DFT results

germanium-I, complex of a H interstitial and an O interstitial, at the measured lattice, charge +1, C2 symmetry, atom: the defect's H, with 1 O as neighbours; r2SCAN; single-atom (Einstein) wavenumber (stiffest axis, with all other atoms held) 3393 cm-1; single-atom (Einstein) wavenumber (middle axis, with all other atoms held) 1083 cm-1; single-atom (Einstein) wavenumber (softest axis, with all other atoms held) 284 cm-1
gaseous SbH2Et; PBE0-D3(BJ); Sb-H distance (centre to ligand) 1.712 Å; Sb-C distance (centre to ligand) 2.169 Å; intrinsic atomic orbital charge on the central Sb 0.40 e; Bader charge on the central Sb 0.98 e
amorphous SiO2 surface with an OH density of 4.1 nm⁻², reaction O-H* + (O)2BCl* → (O)3B* + HCl (later ligand exchange; following O-H* + BCl3 → O-BCl2* + HCl and then O-H* + O-BCl2* → (O)2BCl* + HCl; the grafted B is bonded to two O of the surface), slab model with a 1.45 nm² lateral cell; HSE06-D3(BJ)//r2SCAN+rVV10 (remark: not checked against measurements; may be largely strain; one patch of a glass that a learned potential made); reaction energy (to the separated products) 1.54 eV; reaction energy (to the adsorbed products, before desorption) 1.27 eV; desorption energy of the gaseous product 0.26 eV
silicon-I, Nb interstitial, charge +2, spin 3/2, about Td symmetry, nucleus: Si with 4 Si at 2.35 to 2.36 Å, 6.1 Å from the atom with the most spin, mean of 24 alike; PBEsol on HSE06 geometries (remark: sensitive to the k-mesh); net spin on the atom (in its Voronoi cell) 0.012 electrons
polar Pca2_1 Hf0.5Zr0.5O2(001) slab between the (110) faces of two molybdenum electrodes shorted together, 8 cation planes thick, ordered alloy, bcc Mo strained to fit the film, single domain, polarization counted from cubic fluorite, with Si in place of all the outermost cations at its top interface, at the top electrode; TASK on r2SCAN+rVV10 geometries (remark: the same calculation in r2SCAN+rVV10 missed its lab check; an interface reacted; includes any change in the interface's bonding); change in the electron barrier on polarization switching (pointing away from the electrode minus toward it) 0.69 eV
tetragonal (P42/nmc) HfO2:Sr with Sr at a cation-site fraction of 3.12% and compensating V_O at an O-site fraction of 1.56%, -3% biaxial strain relative to the polar phase's (001) plane, lowest-energy orientation for this phase, one Hf31SrO63 SQS cell; r2SCAN+rVV10 (remark: the tetragonal cell is distorted, and is tetragonal only on average); mean Born effective charge of Sr 2.62 e; mean Born effective charge of Hf 5.20 e; mean Born effective charge of O -2.60 e
bare Mo(110), surface Mo atom (bonded to 10 Mo, and to 2 C of the adsorbate; 0.1 Å above the adsorbate-free surface's top heavy atom) beside the adsorbed product of the step aniline → NHPh* + H* (aniline dissociates at a bond to H), coverage 0.89 per nm²; r2SCAN ΔSCF on r2SCAN+rVV10 geometries (remark: its lab check passed, but had no case like this; the product may have lower forms); core-level Mo 3d5/2 binding energy (from the Fermi level, calibrated to one measured line) 227.87 eV; core-level Mo 3d5/2 binding-energy shift (relative to the substrate's own line) -0.02 eV; initial-state part of the Mo 3d5/2 shift (relative to the substrate's own line) 0.09 eV; final-state (screening) part of the Mo 3d5/2 shift (relative to the substrate's own line) -0.11 eV
lithium tantalate (R3c), LiNbO3-type crystal, [2-1-10] tensile test, cell otherwise free to relax; RPBE (remark: not checked against measurements); engineering tensile strain at the peak stress 6.8 %
lutetium nickel germanide LuNiGe (Pnma), r²SCAN geometry, b < a < c setting; HSE06 + Boltzmann transport with a constant mean free path (remark: the same calculation in r2SCAN missed its lab check; so anisotropic that a polycrystal's value can lie far from the mean); ordinary weak-field Hall coefficient at 295 K (negative if electron-like) (field along a) 3.92 ×10⁻¹⁰ m³/C; ordinary weak-field Hall coefficient at 295 K (negative if electron-like) (field along b) 1.15 ×10⁻¹⁰ m³/C; ordinary weak-field Hall coefficient at 295 K (negative if electron-like) (field along c) 2.40 ×10⁻¹⁰ m³/C; ordinary weak-field Hall coefficient at 295 K (negative if electron-like) (averaged over directions) 2.49 ×10⁻¹⁰ m³/C
the hcp Ru(0001) / 4 atomic planes of CsCl-type NiAl(110) / hcp Ru(0001) junction, listed from the bottom up, matched at 13:7:13 surface cells, strained by up to 1.5%, close-packed rows parallel; r2SCAN (remark: this method missed its lab check; an idealized interface); work of adhesion (between the NiAl and the upper Ru) 4.13 J/m²
tetragonal (P42/nmc) Hf0.5Zr0.5O2 doped with 6.25 at.% Ge (cation basis), -2% biaxial strain relative to the polar phase's (001) plane, lowest-energy orientation for this phase, one Hf15Zr15Ge2O64 SQS cell; PBEsol (remark: the same calculation in r2SCAN+rVV10 missed its lab check); energy relative to the polar Pca21 film 1.9 meV per formula unit
a-InGaZnO (In:Ga:Zn = 3:2:1), O atom (bonded to 1 In, 1 Ga and 1 Zn; to 2 In, 1 Ga and 1 Zn without the defect; 2.04 Å from the defect) at an O vacancy (charge +2; the missing O was bonded to 3 In and 1 Ga; nearest metals Ga at 2.1 Å, In at 2.3 Å, In at 2.4 Å, In at 2.8 Å and Zn at 2.9 Å); LAK on r2SCAN geometries (remark: such values missed their lab check; a learned potential made the glass; includes a lasting rearrangement of the glass); quadrupole coupling C_Q of ¹⁷O 4.60 MHz
amorphous phase of Ta2O5, reaction Ta-O + HF → Ta-F + H-O of one molecule with one Ta-O bond, for cleavage of one 2.01 Å bond selected for a low transition-state energy, where the attacked Ta has 5 O neighbors and the departing O has 3 Ta neighbors, with angles of 100° and 141° to the bond at that O; r2SCAN+rVV10 (remark: not checked against measurements; a learned potential made the glass; the search is unsure in glasses with a metal); energy of the molecule beside the bond before it reacts (relative to the free gas and the empty glass) -0.70 eV
reaction IrF6* + Si* → IrF5* + SiF* on Si-terminated IrSi(011) (axes b < a < c); RPBE//rev-vdW-DF2 (remark: this method puts whole depositions too far uphill); reaction energy (each species adsorbed separately) -2.14 eV
Si dangling bond with one Ge, one O and one Si neighbour near the interface of HfO2/SiO2 on (001)-oriented Si0.5Ge0.5 strained to Si, 0.4 Å into the Si0.5Ge0.5 from interface 4, the lower (001) face of Si0.5Ge0.5 against SiO2, Fermi level at the VBM of Si0.5Ge0.5, against H2 molecules; HISS (remark: one site in one model; not checked against measurements); formation energy from the H-passivated site (charge +1) 1.53 eV; formation energy from the H-passivated site (charge 0) 1.45 eV; formation energy from the H-passivated site (charge -1) 2.29 eV
O at the Σ11 (113)[1-10] symmetric tilt grain boundary in fcc Ir, substitutional at Ir site, 2.72 solute atoms/nm²; PBEsol + Landauer transport (remark: the same calculation in r2SCAN missed its lab check on pure metals' clean boundaries); specific resistance added to the clean boundary's 0.178 fΩ m²; specific resistance 0.459 fΩ m²; mean electron reflection probability 48.5 %; Landauer conductance per area 1.056 ×10¹⁵ S/m²
boron nitride (F-43m), four-layer hexagonal inclusion on (111), for the pair of interfaces, repeat distance 52 Å; HSE06 on r2SCAN geometries (remark: not checked against measurements); calculated band gap without the fault 5.789 eV
HfF4 (100) surface, reaction Hf(CH3)2* + 2 F* → Hf vacancy + HfF2(CH3)2(g) at a top Hf atom (originally bonded to 6 F), periodic surface cell, 1.52 nm² in area; RPBE//r2SCAN+rVV10 (remark: not checked against measurements); desorption energy of the etch product 0.27 eV
decomposition of surface-bound Ta(CH3NCH2) to Ta* and CH3NCH2* on Si-terminated TaSi2 (10-12); rev-vdW-DF2 (remark: this method missed its lab check); activation barrier from the adsorbed reactant 1.80 eV
P4mm PbTiO3(001) slab between two VO2-terminated SrVO3(001) electrodes held at the same potential, 17 cation planes with PbO outermost, SrVO3 (Pm-3m perovskite) strained to the film's in-plane cell, sharp-interface monodomain model; LDA on r2SCAN+rVV10 geometries (remark: not checked against measurements; carriers spilled into the film in r2SCAN+rVV10, so barriers and fields reflect a pinned band edge, not the interface); out-of-plane electric field in the film (negative if it opposes the polarization) -2.9 MV/cm
4H-SiC (P63mc), In on Si's site, 4H polytype, charge 0, spin 1/2, on the hexagonal site of Si, about C1 symmetry, nucleus: Si with 4 C at 1.86 to 1.90 Å, 1.86 Å from the atom with the most spin; PBEsol on HSE06 geometries; net spin on the atom (in its Voronoi cell) 0.011 electrons
B3 aluminium phosphide, Sb dopant on an Al site, in the q = +2 charge state; HSE06; on-site force constant of Sb (in any direction) 14.4 eV/Å²
gas-phase reaction Si(tBu)4 → SiH(tBu)3 + Me2C=CH2; PBE0-D3(BJ) (remark: not checked against measurements); activation enthalpy at 298 K (one step) 367.3 kJ/mol; activation entropy at 298 K and 1 bar (one step) 38 J/(mol K)
Si0.5Ge0.5(100), with OH on each dimer's Si and H on its Ge, on alternate sides of the row, after replacing 2.4 OH per nm² by F, reaction OH(surface) + 1/2 F2(g) → F(surface) + 1/2 O2(g) + 1/2 H2(g), 1.23 nm² cell; r2SCAN+rVV10 (remark: this method missed its lab check on metals; one random arrangement of the alloy); mean reaction energy (from zero up to this coverage) -0.73 eV
the reaction Rh(C2H4)2(Cp)* → Rh(C2H4)(Cp)* + C2H4* on Rh(111) precovered with 10.2 O per nm², 1.57 nm² cell; r2SCAN+rVV10//rev-vdW-DF2 (remark: the same calculation in rev-vdW-DF2 missed its lab check on clean surfaces' barriers; includes a transfer of charge that depends on the cell, and is probably overstated; the slab's lower magnetic state isn't used); activation barrier from the adsorbed reactant 0.46 eV
rhombohedral germanium monotelluride, Na dopant on a Ge site; DD-RSH-CAM (remark: this method missed its lab check); highest stable charge 0.00 e; lowest stable charge -1 e
gaseous GaF2Cl, name: chlorodifluorogallium; binary-encounter-Bethe (BEB) theory on Hartree-Fock orbitals with an ωB97M-V threshold (remark: not checked against measurements); total electron-impact ionization cross section at 15 eV 0.261 Å²; total electron-impact ionization cross section at 20 eV 1.42 Å²; total electron-impact ionization cross section at 30 eV 3.63 Å²; total electron-impact ionization cross section at 50 eV 5.87 Å²; total electron-impact ionization cross section at 70 eV 6.70 Å²; total electron-impact ionization cross section at 100 eV 6.98 Å²
hydroxylated bixbyite In2O3(111), with 3.4 bridging OH per nm², band of the O-H stretch of OH bonded to Hf and In (one mode per cell) at the reacting site after the step O-H* + HfCl4 → O-HfCl3* + HCl, 1.8 nm² cell; PBEsol (remark: the product may have lower forms); mean length of the stretching bonds 0.978 Å
reactant complex of the gas-phase oxidative addition Rh(acac)(CO) + H2O → RhH(acac)(OH)(CO), singlet; acac: acetylacetonate; PW6B95-D3(BJ)//ωB97X-D3(BJ) (remark: not checked against measurements); enthalpy at 298 K relative to the separated reactants -95.2 kJ/mol
isolated slab with 6 metal-atom layers built from bulk P21/c Hf0.5Zr0.5O2 in the (001) orientation, alternating Hf and Zr planes, -3% biaxial strain, clean surfaces; r2SCAN+rVV10 (remark: not checked against measurements; the k-mesh can miss a band edge); ionisation energy (face with the higher vacuum level) 7.64 eV; ionisation energy (face with the lower vacuum level) 7.53 eV; electron affinity (face with the higher vacuum level) 3.63 eV; electron affinity (face with the lower vacuum level) 3.52 eV; calculated band gap (counting any surface states) 4.00 eV
coherent epitaxial Ti layer on a one-monolayer-thick WSe2 sheet, 1 ML film; r2SCAN+rVV10; work function 3.63 eV; shortest distance from the first layer to substrate Se 2.50 Å; Bader charge per atom of the first layer 0.75 e; magnitude of the top layer's Hirshfeld spin moment per atom 1.31 μB; top layer's d-band centre relative to the Fermi level 0.71 eV
gas-phase dissociative electron attachment e⁻ + CoCp(N2) → CoCp⁻ + N2; PBE0-D3(BJ)//ωB97X-D3(BJ) (remark: not checked against measurements; a structure keeps a stray imaginary mode); thermochemical threshold energy at 0 K 0.35 eV